Computed values

Crystal	Space group	Case	Functional	Remark	Result
diamond cubic elemental silicon	-	Ga–Au complex (GaSi–AuSi), charge 0, spin 1, about C3v symmetry, nucleus: Au with 3 Si at 2.42 Å and 1 Ga at 2.66 Å, part of the defect and with the most spin	HSE06	transition-metal guests' couplings missed their lab check; the ground state is unsure; the orbital term is left out, and may be large	principal component of the ¹⁹⁷Au HFC tensor with the smallest absolute value -39.4 MHz; middle-magnitude ¹⁹⁷Au hyperfine A-tensor eigenvalue -39.4 MHz; largest-magnitude ¹⁹⁷Au hyperfine A-tensor eigenvalue -71.0 MHz; ¹⁹⁷Au isotropic hyperfine constant, core-polarization contribution -3.75 MHz
gaseous AlH(NEt2)	-	name: (diethylamido)hydridoaluminium	binary-encounter-Bethe (BEB) theory on G0W0 levels//ωB97X-D3(BJ)	this method missed its lab check	maximum total electron ionization cross section σ_max 18.3 Å²
bare Pt(111)	-	ordered monolayer of C6H6O (R-OH → RO* + ½ H2, R = phenyl), 5 molecules per nm², 2 per cell	optB88-vdW on rev-vdW-DF2 geometries	not checked against measurements	SAM formation energy per molecule vs the unfunctionalized surface and gas-phase precursor (negative if exothermic) -0.18 eV
monoclinic HfO2	P21/c	Nb on Hf's site next to Sr on Hf's site, charge -2, spin 1/2, about C1 symmetry, nucleus: O with 1 Hf at 1.98 Å, 1 Nb at 1.99 Å and 1 Sr at 2.43 Å, 1.99 Å from the atom with the most spin	PBEsol on HSE06 geometries	the sign means little, as η is near 1	CQ(¹⁷O) 1.71 MHz
N2 adsorbed on bare Al(111)	-	coverage 0.91 per nm², intact	r2SCAN+rVV10	this method missed its lab check	adsorption energy E_ads (negative = exothermic) -0.08 eV
Br adsorbed on clean InP(110), coverage 10.9 nm⁻²	-	reaction 1/2 Br2(g) → Br(surface), simulation cell with a 1.47 nm² cross-section parallel to the surface	r2SCAN+rVV10	this method missed its lab check on metals; a rebuilt layer, which a real surface needn't reach	avg. reaction energy, zero to current coverage -1.44 eV; mean ΔE_rxn from 8.2 nm⁻² up to this coverage -1.00 eV
dissociation of adsorbed SiH3Cl into SiH3* and Cl* on Si-terminated NbSi2(10-12) bearing 7.8 CH3O per nm²	-	1.53 nm² of surface per periodic cell	r2SCAN+rVV10//rev-vdW-DF2	the same calculation in rev-vdW-DF2 missed its lab check on clean surfaces' barriers; the surface itself rearranges; the layer rearranges into a higher form than its reference, and a lower one may exist; the saddle has no imaginary mode on a rigid slab; the barrier may be too low, as DFT didn't follow the whole path	ETS − E(separately adsorbed products) 1.51 eV
h-boron nitride	-	C–Be complex (CN–BeB), at the measured lattice, charge +1, spin 1/2, about Cs symmetry, nucleus: N with 2 B at 1.46 Å and 1 Be at 1.67 Å, with the most spin, mean of 2 alike	HSE06	-	p-orbital spin population in the atom's PAW sphere 0.321 electrons
Nb_2 cluster on hydroxylated α-Al2O3(0001) with 15.3 bridging OH groups per nm²	-	energetically preferred 3D or upright adsorption geometry	r2SCAN+rVV10	-	shortest Nb-Nb distance in the cluster 2.03 Å; minimum distance to surface H atoms 2.25 Å; Q_Bader of the cluster 0.12 e; Hirshfeld-partitioned net spin moment on the supported cluster 1.9 Bohr magnetons; adhesion energy from a single-point free-cluster reference at the supported geometry (positive if bound) 1.63 eV
transition state for nitrogen diffusion into stepped ruthenium(10-15)	-	N coverage 1.0 × 10¹⁴ cm⁻², lowest-energy adsorption site ↔ lowest-energy subsurface site no deeper than 2.15 Å	rev-vdW-DF2	-	vibrational wavenumber of N in the frozen host (lower of two modes normal to the path) 524 cm-1; wavenumber ν̃ of the higher of two localised N modes across the path in a static lattice 767 cm-1
bromine transfer to the surface (MoBr3* → MoBr2* + Br*) on Si-terminated Mo3Si(110) with an initial Si adatom density of 17.7 nm⁻²	-	1.35 nm² of surface per periodic cell	optB88-vdW//rev-vdW-DF2	the same calculation in rev-vdW-DF2 missed its lab check on clean surfaces' barriers; the surface itself rearranges; the search may have missed a lower arrangement of the layer	ETS − E(separately adsorbed products) 0.31 eV; difference in gas-referenced transition-state energy between the covered and clean surfaces (covered − clean) 0.16 eV
4H-SiC	P63mc	vanadium (V, which isn't a vacancy) on Si's site next to a vacancy of C, 4H polytype, charge 0, spin 1/2, on the hexagonal site of C and the hexagonal site of Si, about Cs symmetry, nucleus: C with 4 Si at 1.87 to 1.89 Å, 3.46 Å from the atom with the most spin, mean of 2 alike	HSE06	-	¹³C isotropic hyperfine parameter a_iso -14.3 MHz; ¹³C anisotropic hyperfine parameter b (A∥ = a + 2b) -1.86 MHz; spin density integrated over the atom's Voronoi cell -0.024 electrons; integrated s spin density inside the atomic PAW sphere -0.002 electrons; p-orbital spin population in the atom's PAW sphere -0.011 electrons
amorphous InGaO_x (In/Ga = 1/5)	-	O atom (neighbours Ga at 1.88 Å (which has 5 O), Ga at 1.92 Å (5 O), Ga at 1.92 Å (5 O)), pristine structure from quench run 7, 1 eV line broadening, absolute energy scale set by the measured peak of ZnO	LAK with a full core hole on r2SCAN geometries	not checked against measurements; a learned potential made the glass	peak absorption cross section at the oxygen K edge (1st peak out of 3) 1.14 Mb; maximum cross-section σ_max of O K-edge absorption peak 2 of 3 1.05 Mb; O K-edge absorption cross section at the 3rd of 3 peaks 0.51 Mb
amorphous SiO2 with a free OH density of 1.4 nm⁻²	-	etch step (*O)2Si(OH)2 + H2O(g) → (*O)Si(OH)3 + *OH (H2O breaking the Si-O back bond, with a neighbouring group of the surface as the proton's relay; once the site has reacted with 1 H2O), Si center with Si-O distances of 1.61, 1.62, 1.63 and 1.63 Å before reaction, 1.63 Å bond cleaved, 1.45 nm² simulation cell	transition-state theory on r2SCAN+rVV10	this method missed its lab check on barriers; one patch of a glass that a learned potential made; one site of one small amorphous model; the surface is metastable, as it has a lower form	log10 reaction rate (s⁻¹ per free site, from gas, 1 Torr, 25 °C) -30.4; log10 reaction rate (s⁻¹ per free site, from gas, 1 Torr, 250 °C) -16.5; log10 reaction rate (s⁻¹ per free site, from gas, 1 Torr, 600 °C) -9.1; log10 of the rate constant in s⁻¹ for reaction from the adsorbed state at 25 °C -28.6; log10 of the rate constant in s⁻¹ for reaction from the adsorbed state at 250 °C -10.8; log10 of the rate constant in s⁻¹ for reaction from the adsorbed state at 600 °C -1.3
iridium	#225	Nb randomly substituted for Ir, 2.9 for every 100 atomic sites of the perfect crystal	r2SCAN on PBEsol geometries	-	approximate Ir share of the projected DOS at the Fermi level 98 %; approximate Nb share of the projected DOS at the Fermi level 2 %
[TeOF(OH)2]⁻(aq)	-	seesaw-shaped, spin multiplicity 1	B3LYP-D4/C-PCM with no outer waters	-	O–H bond length for the most positively charged H 0.974 Å; zero-point energy (ZPE) 77.1 kJ/mol; Te coordination number 4
isolated silver adatom on the (100) surface of copper subjected to 3% tensile biaxial strain	-	-	RPBE	not checked against measurements	hopping diffusion barrier E_hop along the lowest-barrier direction 0.373 eV; activation barrier for atomic exchange between the adatom and the surface layer 0.719 eV
a-In–Ga–Zn–O with cation ratio In:Ga:Zn = 1:3:6	-	7 In atoms, quenched structure 7, no defects	r2SCAN with semicore states	such values missed their lab check, which had only other elements; a learned potential made the glass	mean absolute C_Q(¹¹⁵In) (all sites) 199 MHz; magnitude of the ¹¹⁵In quadrupole coupling constant C_Q averaged over the 4 atoms with 5 O nearest neighbors 174 MHz
amorphous InGaO_x (In/Ga = 1/1)	-	Ga atom (bonded to 6 O at 1.90 to 2.17 Å), quenched structure 5, no defects	LAK on r2SCAN geometries	such values missed their lab check; a learned potential made the glass	NQCC C_Q for Ga-71 11.0 MHz
zinc-blende GaAs	F-43m	interstitial Au, in its lowest form at each charge	DD-r2SCAN	-	relaxation volume of the defect with charge +1, electron chemical potential at the VBM 22.8 Å³; relaxation volume for q = +1, EF at the CBM 41.0 Å³; ∂E^f/∂ε_biax, (001) plane, tensile ε > 0, q = +1, EF = VBM -122 meV/%; lowest slope of formation energy vs. tensile strain among defect orientations, uniaxial stress along [110], charge +1, Fermi level at the valence band maximum -67 meV/%; upper limit over orientations of the formation energy vs. tensile strain slope, uniaxial stress along [110], charge +1, Fermi energy at the valence band edge -52 meV/%
HCO on CO/Mo(321) at a precoverage of 9.0 CO/nm²	-	1.11 nm² of surface per periodic cell	rev-vdW-DF2	the layer rearranges into a higher form than its reference, and a lower one may exist; the layer has a lower arrangement that the search missed; the search may have missed a lower arrangement of the layer	adsorbate net charge from Bader charge analysis -0.94 e; change in work function due to adsorption -0.01 eV; upper end of the adsorbate's harmonic vibrational spectrum 2951 cm-1
aluminium nitride	#186	C substituting for Al at an a-type threading edge dislocation (TED), Burgers vector 1/3⟨11-20⟩, line along [0001], glide plane (1-100), core structure: 4 ring, one defect per 10.0 Å of line	r2SCAN	this method missed its lab check in Si; the clean core has a lower form, which was corrected for; the core shifts or is rebuilt, so it depends on the defects' spacing	defect–dislocation interaction energy at defect charge q = +1, with attraction counted as positive 5.33 eV; defect–dislocation interaction energy at defect charge q = 0, with attraction counted as positive 5.67 eV
rutile SnO2	P42/mnm	Cr on Sn's site, charge -1, spin 3/2, about D2h symmetry, nucleus: Sn with 6 O at 2.04 to 2.09 Å, 3.15 Å from the atom with the most spin, mean of 2 alike	DD-PBE0 on HSE06 geometries	the isotropic part lacks core polarization	isotropic ¹¹⁹Sn hyperfine coupling constant A_iso -109 MHz; A_dip(¹¹⁹Sn) (A∥ = A_iso + 2A_dip) -2.08 MHz
interstitial H in amorphous In-Ga oxide (In:Ga = 2:1)	-	mean over sites	DD-PBE0 + transition-state theory with r2SCAN prefactors	a learned potential made the glass; not checked against measurements; in r2SCAN it would probably ionise first at some sites; leaves out hops that are too fast for the theory, which lowers the mean	log10 rate constant (s⁻¹) at 400 °C for M–H → M′–H transfer over the lowest barrier, q = -1 7.2